Relaxed structures from a DFT study of these cases:
- Zn on In's site with added H near the interface of amorphous HfO2 on amorphous In2O3
- Zn on In's site near the interface of amorphous HfO2 on amorphous In2O3

They can include metastable forms and reference structures, such as a clean host or a free molecule. Learned potentials proposed many of the starting structures, and made any amorphous part.

A periodic cell (HHf40In51O158Zn, charge +2), relaxed in HSE06:
251
Lattice="11 0 0 0 11 0 0 0 26.2338" pbc="T T T"
O 10.87 9.502 0.029
Hf 5.539 5.53 0.344
O 9.509 7.187 0.326
Hf 7.704 8.121 0.276
O 5.774 9.462 0.305
O 10.957 4.538 0.437
O 1.042 0.865 0.549
O 3.826 6.455 0.531
In 9.808 0.227 0.649
O 7.732 0.833 0.732
In 1.749 5.679 0.682
O 2.704 3.676 0.983
O 2.736 9.764 1.095
In 4.175 8.321 1.347
In 5.738 0.352 1.414
In 0.759 2.872 1.361
O 3.806 1.313 1.617
O 6.487 7.128 1.622
O 8.643 9.347 1.722
O 9.896 1.964 1.911
In 10.732 8.372 1.923
In 7.953 2.889 2.033
O 5.602 4.623 2.107
O 1.534 7.33 2.068
In 2.124 0.206 2.455
O 6.152 2.033 2.635
In 4.242 3.099 2.703
O 8.319 4.763 2.936
O 1.059 4.857 2.88
O 0.231 10.217 3.071
O 1.364 2.013 3.261
O 4.197 7.643 3.341
O 5.669 10.271 3.306
In 6.606 5.934 3.421
In 7.491 9.273 3.401
In 10.175 5.364 3.572
In 2.372 6.538 3.783
O 10.117 7.472 3.764
In 10.306 1.525 3.941
O 8.281 2.108 4.134
O 3.547 4.552 4.16
O 7.243 7.588 4.451
O 2.705 10.65 4.508
In 6.391 1.037 4.603
In 1.64 3.67 4.607
O 4.425 2.066 4.673
O 10.504 3.506 4.785
In 4.234 9.13 4.817
In 0.825 9.672 5.024
O 7.919 10.51 5.006
O 2.246 8.128 5.296
O 6.456 5.054 5.411
In 8.327 3.633 5.579
O 9.245 5.54 5.634
O 1.373 5.647 5.559
In 9.026 7.57 5.62
O 10.724 0.531 5.686
In 4.836 3.779 5.826
In 3.279 0.941 6.137
O 5.125 10.731 6.199
O 6.738 2.42 6.279
O 1.908 2.615 6.386
O 10.433 8.957 6.478
O 4.655 7.963 6.562
In 9.023 10.576 6.708
In 10.821 5.017 6.913
In 2.682 6.78 6.951
In 6.061 6.442 7.1
O 7.651 8.041 7.122
O 4.216 5.265 7.23
O 9.715 3.221 7.443
In 0.386 1.695 7.456
O 4.261 2.39 7.507
O 1.966 10.965 7.598
In 5.763 9.435 7.792
In 6.087 1.508 8.02
O 1.557 5.051 8.136
O 10.104 6.509 8.237
O 10.257 0.189 8.333
O 7.495 10.861 8.258
In 3.002 3.689 8.519
In 0.487 9.315 8.5
O 7.31 5.347 8.584
O 1.816 7.709 8.608
In 8.297 7.303 9.011
O 5.957 7.796 9.011
O 4.795 0.05 9.096
O 1.504 2.264 9.331
In 8.735 3.659 9.318
O 6.839 2.682 9.508
In 2.664 0.474 9.565
O 9.658 8.959 9.628
In 0.637 6.098 9.658
In 8.935 0.01 9.949
H 3.063 7.498 10.016
O 4.076 4.284 10.148
In 6.066 4.615 10.141
O 10.39 4.496 10.167
O 1.401 10.039 10.347
O 9.434 1.939 10.639
O 3.357 7.478 10.95
Zn 5.623 7.931 10.904
In 5.38 0.539 11.065
In 0.376 2.913 11.103
O 7.937 7.383 11.082
O 3.498 1.237 11.358
O 7.748 4.398 11.418
O 0.441 7.172 11.411
O 1.653 4.729 11.58
O 5.602 6.108 11.647
In 9.672 8.298 11.73
O 5.907 9.656 11.662
In 1.876 8.708 11.831
In 3.624 5.39 11.926
O 8.971 10.292 11.951
O 6.891 1.149 12.223
In 8.286 2.68 12.413
In 7.511 6.073 12.677
O 0.915 1.578 12.768
O 10.223 3.69 12.932
In 0.12 5.54 12.867
In 2.969 2.296 13.101
O 4.433 3.745 13.154
O 0.216 9.066 13.229
In 7.193 10.287 13.207
O 9.422 6.871 13.37
O 3.125 9.136 13.427
In 10.32 10.9 13.463
O 3.565 6.265 13.938
O 6.117 8.484 13.932
O 9.233 1.554 14.003
O 7.178 3.286 14.22
O 1.637 3.841 14.222
O 6.549 5.88 14.518
O 3.665 0.974 14.573
Hf 0.109 2.619 14.577
O 8.864 9.424 14.599
Hf 4.216 8.037 14.689
Hf 5.448 4.118 14.849
O 0.648 6.313 14.761
In 2.205 10.455 14.778
O 6.904 0.274 15.107
Hf 10.407 7.95 15.11
O 0.481 0.522 15.165
O 6.282 8.403 15.371
Hf 2.357 5.414 15.473
Hf 7.965 2.095 15.66
O 9.658 3.507 15.708
O 1.192 8.808 15.669
O 3.602 3.836 15.923
O 3.806 9.677 16.05
Hf 4.912 0.59 16.208
O 9.092 6.356 16.172
O 5.893 2.493 16.291
O 3.343 7.107 16.319
Hf 7.12 6.676 16.398
Hf 8.094 9.978 16.483
O 9.191 0.693 16.615
O 0.941 2.455 16.584
O 5.715 5.215 16.706
O 9.842 8.892 16.91
Hf 9.36 4.648 17.311
Hf 0.13 0.832 17.432
O 1.756 5.017 17.362
Hf 2.28 8.517 17.371
O 8.027 3.131 17.523
O 7.257 8.338 17.492
O 6.285 10.767 17.46
O 3.584 1.066 17.59
Hf 2.591 3.105 17.658
O 1.325 10.298 17.969
Hf 6.258 3.903 18.068
O 0.755 7.412 18.102
O 7.632 5.562 18.239
O 4.425 3.313 18.578
O 10.621 4.418 18.773
O 8.532 10.146 18.79
O 10.066 1.532 19.036
O 1.501 1.651 18.951
Hf 10.152 8.58 18.964
Hf 6.547 9.639 19.096
O 3.199 9.032 19.155
Hf 1.241 5.776 19.348
Hf 2.917 0.118 19.423
O 5.816 7.846 19.491
O 2.151 3.864 19.623
O 3.15 6.27 19.584
O 8.967 7.283 19.823
O 4.97 10.712 19.904
Hf 0.233 2.905 20.146
O 6.12 4.446 20.096
Hf 7.12 6.392 20.256
Hf 8.95 0.518 20.429
O 10.529 9.957 20.363
Hf 4.108 3.61 20.548
O 7.221 1.767 20.595
O 0.41 7.48 20.565
Hf 4.011 7.657 20.555
O 3.65 1.651 20.812
O 7.21 10.207 21.029
O 0.297 4.901 21.148
O 1.959 10.693 21.235
O 9.605 2.415 21.338
O 8.452 5.109 21.257
O 5.446 6.615 21.542
Hf 5.658 0.73 21.552
Hf 7.455 3.463 21.838
Hf 0.856 9.078 21.818
Hf 9.891 6.516 21.866
O 1.11 2.448 21.983
O 3.211 4.678 21.964
O 7.804 7.521 22.023
O 5.391 2.807 22.136
O 2.743 8.041 22.07
O 9.288 0.098 22.392
O 9.994 8.491 22.67
O 4.268 10.899 22.738
Hf 2.515 1.063 22.818
Hf 8.03 9.528 22.906
Hf 1.332 4.429 22.992
O 0.681 6.454 23.118
O 6.458 4.769 23.176
Hf 10.243 1.741 23.284
Hf 6.45 6.791 23.412
O 6.778 0.286 23.507
O 8.227 2.741 23.506
Hf 4.432 4.391 23.631
O 6.132 8.822 23.616
O 0.841 0.542 23.793
O 3.025 2.804 23.814
O 9.279 6.223 23.928
O 1.124 8.989 23.887
O 10.782 3.611 23.988
O 4.548 6.424 24.015
Hf 2.585 7.274 24.061
O 2.505 5.196 24.456
Hf 5.014 10.284 24.559
Hf 10.439 7.85 24.739
O 8.54 8.968 24.815
O 3.16 0.455 24.866
O 9.383 1.086 25.02
O 3.479 8.915 24.951
Hf 7.453 1.732 25.107
In 9.429 4.656 25.302
O 6.887 6.552 25.421
O 4.999 3.893 25.518
Hf 1.749 10.168 25.539
O 5.504 1.106 25.592
O 1.204 7.225 25.605
In 3.589 2.259 25.888
O 7.89 3.528 26.17

A periodic cell (HHf40In51O158Zn, charge +1, net moment 1 μB), relaxed in HSE06:
251
Lattice="11 0 0 0 11 0 0 0 26.2338" pbc="T T T"
O 10.882 9.501 0.041
Hf 5.477 5.576 0.316
O 9.504 7.193 0.323
Hf 7.702 8.144 0.264
O 5.798 9.494 0.274
O 10.966 4.537 0.421
O 3.782 6.521 0.541
In 9.823 0.236 0.633
O 1.054 0.858 0.559
O 7.738 0.84 0.723
In 1.726 5.704 0.73
O 2.7 3.694 0.992
O 2.767 9.736 1.122
In 5.73 0.385 1.387
In 0.758 2.885 1.393
In 4.264 8.342 1.436
O 3.784 1.317 1.601
O 6.411 7.21 1.626
O 8.642 9.346 1.715
O 9.898 1.963 1.901
In 7.954 2.894 2.026
In 10.701 8.376 1.951
O 5.536 4.679 2.086
O 1.486 7.319 2.13
In 2.122 0.19 2.47
O 6.12 2.077 2.599
In 4.198 3.124 2.687
O 1.018 4.822 2.882
O 8.278 4.777 2.936
O 0.211 10.213 3.099
O 5.64 10.264 3.236
O 1.354 1.992 3.279
In 6.554 5.949 3.418
O 4.184 7.632 3.417
In 7.464 9.268 3.38
In 10.146 5.349 3.599
In 2.341 6.523 3.835
O 10.066 7.452 3.77
In 10.278 1.474 3.932
O 8.251 2.081 4.091
O 3.482 4.566 4.168
O 7.21 7.596 4.446
In 6.338 1.027 4.546
O 2.671 10.612 4.513
O 4.359 2.077 4.629
In 1.58 3.651 4.641
O 10.445 3.465 4.745
In 4.208 9.115 4.898
O 7.899 10.518 4.95
In 0.797 9.652 5.071
O 6.409 5.07 5.396
O 2.22 8.099 5.351
In 8.312 3.605 5.552
O 1.289 5.617 5.586
In 8.978 7.531 5.627
O 10.686 0.5 5.697
O 9.232 5.502 5.668
In 4.791 3.793 5.798
In 3.209 0.937 6.116
O 6.68 2.447 6.197
O 5.089 10.758 6.152
O 1.809 2.576 6.412
O 10.372 8.917 6.483
O 4.633 7.985 6.658
In 8.985 10.557 6.68
In 10.762 4.962 7.008
In 2.609 6.747 7.01
In 6.023 6.405 7.132
O 4.18 5.266 7.234
O 7.616 7.899 7.154
O 4.21 2.406 7.434
O 9.635 3.139 7.429
In 0.329 1.595 7.525
O 1.892 10.923 7.577
In 5.999 1.397 7.817
In 5.726 9.376 7.916
O 7.403 10.8 8.067
O 1.548 5.027 8.156
O 10.1 6.471 8.314
O 10.132 0.113 8.395
In 2.951 3.621 8.534
O 7.289 5.186 8.585
O 1.746 7.685 8.65
In 0.375 9.263 8.576
O 4.715 0.006 8.958
In 8.276 7.201 9.052
O 5.974 7.704 9.119
In 8.659 3.493 9.342
O 1.505 2.172 9.353
O 6.62 2.448 9.53
In 2.675 0.358 9.556
In 0.641 6.019 9.747
O 9.578 8.879 9.704
O 10.397 4.331 10.023
In 8.659 10.817 10.011
In 6.01 4.581 10.132
H 3.088 7.482 10.07
O 4.033 4.192 10.171
O 1.368 9.998 10.374
O 9.288 1.819 10.64
In 5.632 0.883 10.766
O 6.719 10.088 10.82
O 3.321 7.455 11.015
In 0.356 2.865 11.1
O 7.939 7.294 11.138
Zn 5.939 8.027 11.076
O 3.662 1.119 11.259
O 7.727 4.277 11.353
O 1.624 4.782 11.513
O 0.381 7.148 11.459
O 5.628 6.035 11.622
In 9.634 8.267 11.833
In 3.62 5.418 11.914
In 1.827 8.67 11.869
O 8.997 10.273 12.11
In 8.286 2.609 12.441
O 6.663 1.285 12.487
In 7.53 5.936 12.685
O 1.098 1.712 12.755
In 3.146 2.171 12.95
O 10.217 3.669 12.883
In 0.175 5.513 12.962
O 4.433 3.739 13.14
O 5.83 8.64 13.115
In 7.06 10.315 13.078
O 0.201 9.009 13.313
O 9.412 6.774 13.419
O 3.092 9.131 13.434
In 10.198 10.774 13.711
O 3.642 6.282 13.916
O 9.284 1.579 14.026
O 1.54 4.049 14.247
O 7.265 3.419 14.264
Hf 0.187 2.645 14.534
O 6.464 5.967 14.486
Hf 4.436 8.085 14.524
O 3.702 0.984 14.562
O 8.88 9.344 14.68
Hf 5.444 4.132 14.837
O 0.708 6.41 14.814
In 2.246 10.448 14.768
O 6.956 0.277 15.106
O 0.538 0.552 15.143
Hf 10.425 7.934 15.182
Hf 2.424 5.506 15.472
O 6.355 8.428 15.529
Hf 8.001 2.11 15.652
O 9.722 3.504 15.724
O 1.171 8.893 15.748
O 3.611 3.86 15.897
O 3.89 9.707 15.996
Hf 4.945 0.591 16.185
O 9.094 6.353 16.179
O 5.92 2.513 16.261
O 3.432 7.181 16.263
Hf 7.111 6.679 16.355
Hf 8.081 9.975 16.49
O 9.231 0.674 16.599
O 1.005 2.461 16.558
O 5.742 5.205 16.69
O 9.828 8.867 16.983
Hf 9.382 4.651 17.303
Hf 2.373 8.543 17.326
Hf 0.176 0.851 17.419
O 1.831 5.062 17.377
O 8.055 3.129 17.525
O 7.212 8.343 17.515
O 6.309 10.799 17.477
O 3.621 1.079 17.58
Hf 2.625 3.137 17.631
O 1.374 10.333 17.997
Hf 6.288 3.909 18.064
O 0.835 7.45 18.118
O 7.638 5.573 18.245
O 4.452 3.331 18.57
O 10.662 4.441 18.755
O 8.526 10.146 18.815
O 1.528 1.684 18.941
O 10.096 1.542 19.024
Hf 10.215 8.593 18.989
Hf 6.538 9.688 19.127
O 3.259 9.045 19.15
Hf 1.289 5.801 19.337
Hf 2.934 0.141 19.406
O 5.851 7.884 19.546
O 2.178 3.883 19.621
O 3.202 6.267 19.622
O 9.012 7.283 19.822
O 4.982 10.766 19.915
Hf 0.26 2.928 20.133
O 6.143 4.46 20.098
Hf 7.147 6.404 20.248
Hf 8.969 0.534 20.419
O 10.55 9.987 20.384
Hf 4.119 3.638 20.538
O 7.236 1.788 20.59
O 0.45 7.513 20.584
Hf 4.036 7.676 20.582
O 3.659 1.685 20.821
O 7.209 10.238 21.047
O 0.32 4.929 21.14
O 1.99 10.701 21.23
O 9.624 2.437 21.323
O 8.47 5.131 21.267
Hf 5.669 0.767 21.566
O 5.468 6.611 21.566
Hf 7.474 3.48 21.832
Hf 0.881 9.107 21.843
Hf 9.913 6.541 21.862
O 1.124 2.469 21.977
O 3.226 4.689 21.971
O 7.825 7.547 22.015
O 5.409 2.832 22.141
O 2.765 8.047 22.099
O 9.288 0.122 22.386
O 10.011 8.515 22.681
O 4.282 10.919 22.739
Hf 2.525 1.075 22.812
Hf 8.04 9.547 22.903
Hf 1.342 4.448 22.988
O 0.674 6.464 23.141
O 6.487 4.772 23.195
Hf 10.256 1.756 23.27
Hf 6.495 6.79 23.419
O 6.79 0.295 23.514
O 8.24 2.742 23.494
Hf 4.451 4.398 23.626
O 6.148 8.824 23.618
O 0.843 0.541 23.756
O 3.038 2.811 23.817
O 9.259 6.245 23.924
O 1.143 8.99 23.911
O 10.785 3.63 23.975
O 4.593 6.421 24.069
Hf 2.607 7.28 24.093
O 2.524 5.206 24.445
Hf 5.026 10.291 24.558
Hf 10.448 7.859 24.748
O 8.549 8.988 24.819
O 3.156 0.456 24.87
O 3.499 8.928 24.946
O 9.399 1.094 25.01
Hf 7.466 1.741 25.102
In 9.433 4.673 25.297
O 6.901 6.553 25.445
O 4.985 3.91 25.525
O 5.504 1.135 25.574
O 1.211 7.233 25.623
Hf 1.78 10.151 25.573
In 3.577 2.269 25.885
O 7.911 3.525 26.16

A periodic cell (HHf40In51O158Zn), relaxed in HSE06:
251
Lattice="11 0 0 0 11 0 0 0 26.2338" pbc="T T T"
O 10.888 9.517 0.046
Hf 7.71 8.187 0.242
O 5.827 9.524 0.243
Hf 5.45 5.61 0.271
O 9.508 7.192 0.296
O 10.986 4.563 0.385
In 9.827 0.254 0.623
O 1.067 0.87 0.562
O 3.785 6.577 0.584
O 7.742 0.872 0.724
In 1.733 5.735 0.748
O 2.716 3.719 0.987
O 2.797 9.738 1.127
In 5.741 0.412 1.365
In 0.763 2.912 1.382
In 4.335 8.391 1.494
O 3.799 1.341 1.588
O 6.425 7.296 1.658
O 8.672 9.354 1.695
O 9.91 1.981 1.891
In 7.968 2.925 2.003
O 5.574 4.716 2.041
In 10.718 8.386 1.95
O 1.492 7.313 2.185
In 2.145 0.201 2.46
O 6.134 2.105 2.593
In 4.218 3.18 2.642
O 1.012 4.779 2.836
O 8.321 4.824 2.859
O 0.26 10.186 3.094
O 5.653 10.247 3.165
O 1.357 1.988 3.264
In 7.466 9.238 3.342
In 6.609 5.975 3.378
O 4.234 7.687 3.474
In 10.175 5.34 3.595
O 10.064 7.436 3.751
In 10.293 1.509 3.925
In 2.417 6.562 3.865
O 8.283 2.154 4.074
O 3.505 4.654 4.123
In 6.353 1.052 4.488
O 7.236 7.606 4.497
O 2.705 10.604 4.492
O 4.287 2.178 4.562
In 1.646 3.654 4.588
O 10.505 3.489 4.783
O 7.997 10.581 4.785
In 4.293 9.164 4.97
In 0.873 9.642 5.057
O 6.43 5.077 5.324
O 2.322 8.101 5.433
In 8.312 3.607 5.579
O 1.32 5.615 5.563
In 9.04 7.513 5.627
O 10.756 0.507 5.658
O 9.24 5.483 5.672
In 4.804 3.812 5.778
O 5.118 10.94 5.984
In 3.215 0.981 6.054
O 6.641 2.491 6.132
O 1.811 2.575 6.373
O 10.419 8.911 6.428
In 9.062 10.565 6.545
O 4.849 8.139 6.737
In 10.831 4.817 6.936
In 6.093 6.425 6.984
In 2.599 6.694 7.049
O 4.245 5.334 7.163
O 7.697 7.838 7.237
O 4.233 2.409 7.424
O 9.637 3.056 7.401
In 0.374 1.571 7.514
O 1.909 10.889 7.541
In 6.001 1.275 7.675
O 7.465 10.739 7.793
O 1.625 4.931 8.142
O 10.317 6.456 8.133
In 5.96 9.252 8.173
O 10.198 0.057 8.353
O 7.377 5.12 8.473
In 3.04 3.568 8.609
In 0.435 9.205 8.556
O 1.784 7.641 8.679
O 4.714 10.902 8.867
In 8.544 7 8.957
O 5.941 7.337 9.225
In 8.532 3.402 9.307
O 1.562 2.122 9.351
O 6.829 2.069 9.405
In 2.704 0.254 9.512
In 0.705 5.949 9.71
O 9.659 8.795 9.669
O 10.297 4.338 9.901
In 8.754 10.815 9.896
O 4.232 4.302 10.107
In 6.022 5.275 10.073
O 6.846 9.95 10.198
O 1.43 9.902 10.426
In 5.723 0.723 10.66
O 9.367 1.771 10.656
Zn 6.455 8.162 10.945
In 0.267 2.87 11.017
O 8.121 7.023 11.012
O 3.742 0.974 11.197
O 7.565 4.202 11.242
O 1.561 4.594 11.409
O 0.422 7.041 11.447
O 3.368 7.094 11.847
In 9.7 8.21 11.787
In 1.919 8.525 11.901
In 3.534 5.032 11.954
O 5.671 6.122 11.984
O 9.06 10.221 12.031
O 6.776 1.045 12.368
In 8.221 2.561 12.386
O 0.995 1.611 12.662
In 7.726 5.723 12.727
O 6.185 8.771 12.742
O 10.127 3.67 12.828
In 3.123 1.833 12.939
In 0.203 5.464 12.988
O 4.343 3.448 13.097
O 0.203 9.011 13.289
In 10.582 10.992 13.256
O 9.452 6.772 13.393
Hf 4.758 7.513 13.412
In 7.348 10.331 13.377
O 3.275 9.031 13.451
O 9.255 1.513 13.983
O 7.162 3.454 14.155
O 1.419 4.041 14.23
O 3.891 5.767 14.2
O 6.553 6.055 14.405
O 3.744 0.836 14.61
Hf 0.111 2.632 14.586
Hf 5.255 4.208 14.796
O 0.708 6.471 14.788
O 8.684 9.284 14.759
In 2.38 10.223 14.861
O 0.645 0.516 15.033
O 6.929 0.347 15.207
Hf 10.378 8.002 15.178
O 5.458 8.104 15.337
Hf 7.936 2.23 15.612
Hf 2.35 5.522 15.604
O 9.655 3.622 15.66
O 1.144 8.862 15.802
O 3.496 3.789 15.946
H 4.865 8.675 15.874
O 9 6.518 16.168
Hf 4.892 0.645 16.326
O 5.862 2.605 16.251
Hf 6.913 6.863 16.281
O 3.778 9.845 16.488
O 9.238 0.866 16.597
O 0.902 2.433 16.564
O 5.645 5.298 16.601
O 3.174 7.015 16.593
Hf 8.157 10.14 16.589
O 9.876 9.05 16.995
Hf 9.31 4.798 17.261
O 1.618 4.965 17.416
Hf 2.338 8.532 17.419
O 7.109 8.538 17.361
Hf 0.123 0.83 17.455
O 7.992 3.272 17.459
O 6.348 10.996 17.577
O 3.575 1.206 17.697
Hf 2.534 3.115 17.676
Hf 6.202 4.024 17.993
O 1.253 10.31 18.147
O 7.522 5.701 18.179
O 0.704 7.426 18.162
O 4.368 3.497 18.557
O 10.501 4.482 18.799
O 8.512 10.191 18.83
O 10.035 1.548 19.048
O 1.44 1.689 18.966
Hf 10.209 8.648 19.004
Hf 6.504 9.705 19.101
O 3.135 9.026 19.307
Hf 2.86 0.136 19.437
Hf 1.202 5.803 19.35
O 5.796 7.888 19.501
O 2.092 3.877 19.666
O 3.132 6.233 19.667
O 8.976 7.323 19.796
O 4.927 10.755 19.904
Hf 0.176 2.96 20.134
O 6.13 4.489 20.072
Hf 7.119 6.436 20.212
Hf 8.919 0.558 20.442
O 10.498 10.007 20.446
Hf 4.068 3.687 20.528
O 7.193 1.803 20.599
O 0.412 7.537 20.632
Hf 3.994 7.646 20.6
O 3.63 1.715 20.803
O 7.168 10.251 21.037
O 0.267 4.968 21.17
O 9.561 2.48 21.334
O 8.423 5.174 21.268
O 1.947 10.745 21.272
Hf 5.611 0.791 21.529
O 5.476 6.627 21.581
Hf 7.441 3.505 21.814
Hf 9.866 6.583 21.866
Hf 0.859 9.128 21.86
O 1.065 2.499 21.995
O 3.192 4.725 21.987
O 7.816 7.6 21.997
O 5.367 2.873 22.122
O 2.747 8.033 22.135
O 9.246 0.164 22.409
O 9.998 8.552 22.707
O 4.256 10.952 22.739
Hf 2.486 1.107 22.828
Hf 8.015 9.575 22.902
Hf 1.301 4.486 23.002
O 6.474 4.775 23.214
O 0.597 6.483 23.211
Hf 10.23 1.796 23.271
Hf 6.538 6.788 23.416
O 6.766 0.304 23.516
O 8.2 2.754 23.48
Hf 4.434 4.42 23.617
O 6.149 8.823 23.633
O 0.815 0.577 23.777
O 3.011 2.841 23.827
O 9.161 6.29 23.91
O 1.145 9.014 23.922
O 10.737 3.674 23.977
O 4.621 6.426 24.12
Hf 2.621 7.308 24.118
O 2.512 5.241 24.449
Hf 5.031 10.315 24.543
Hf 10.453 7.877 24.742
O 8.559 9.034 24.822
O 3.145 0.471 24.871
O 3.512 8.951 24.941
O 9.391 1.134 25.017
Hf 7.459 1.769 25.09
In 9.412 4.741 25.312
O 4.966 3.93 25.521
O 6.907 6.579 25.467
O 5.498 1.165 25.565
Hf 1.793 10.153 25.59
O 1.229 7.287 25.654
In 3.569 2.282 25.877
O 7.906 3.552 26.147
